[r2SCAN] tetragonal ZrFe₂Ge₂ (I4/mmm, No. 139) (remark: the magnetic order is undecided): net spin moment = 0.00 μB/atom
[r²SCAN+D4] YI3 (R-3): net spin moment = 0.00 μB/atom
[r2SCAN] tetragonal BaCo₂GeSi (I4mm, No. 107): net spin moment = 0.00 μB/atom
[r2SCAN] ReFe4Ir (Cmmm): net spin moment = 0.00 μB/atom
[r2SCAN] Cu (Fm-3m): net spin moment = 0.00 μB/atom
[r2SCAN] rhombohedral ZnAl (R-3m, No. 166): net spin moment = 0.00 μB/atom
[r2SCAN] rhombohedral ThHfN₂ (R-3m, No. 166): net spin moment = 0.00 μB/atom
[r²SCAN+rVV10] monoclinic Pb₂AuBr₅ (P2₁/c, No. 14): net spin moment = 0.00 μB/atom
[r2SCAN] SrCa2YNi8 (R3m) (remark: the magnetic order is undecided): net spin moment = 0.11 μB/atom
[PBE] tetragonal Pd₃Tl (I4/mmm, No. 139): net spin moment = 0.00 μB/atom
[r2SCAN] cubic MgGaF₃ (Pm-3m, No. 221): net spin moment = 0.00 μB/atom
[r2SCAN] CaCu5-type LaCu₅ (P6/mmm, No. 191): net spin moment = 0.00 μB/atom
[PBE] tetragonal Th₂Au (I4/mcm, No. 140): net spin moment = 0.00 μB/atom
[r2SCAN] orthorhombic SmNi₄Sb (Cmmm, No. 65) (remark: 4f moments left out; the magnetic order is undecided): net spin moment = 0.08 μB/atom
[r2SCAN] tetragonal ThCoP (I4₁md, No. 109): net spin moment = 0.00 μB/atom
[r2SCAN] I-Cu₂WS₄ (I-42m, No. 121): net spin moment = 0.00 μB/atom
[r²SCAN+rVV10] rhombohedral KCd₄P₃ (R-3m, No. 166): net spin moment = 0.00 μB/atom
[r2SCAN] MnAl12 (Im-3): net spin moment = 0.00 μB/atom
[r²SCAN+rVV10] monoclinic Li₅NpO₆ (C2/m, No. 12): net spin moment = 0.00 μB/atom
[r2SCAN] orthorhombic Rb₂Cu₉S₆ (Pmm2, No. 25): net spin moment = 0.00 μB/atom
[r²SCAN+rVV10] tetragonal CsIr₂As₂ (I4/mmm, No. 139): net spin moment = 0.00 μB/atom
[r2SCAN] orthorhombic BaPbTi₂O₆ (Pmm2, No. 25): net spin moment = 0.00 μB/atom
[r2SCAN] trigonal Lu₄Pd₃ (P-3, No. 147): net spin moment = 0.00 μB/atom
[r2SCAN] orthorhombic BaPd₂Si (Pnma, No. 62): net spin moment = 0.00 μB/atom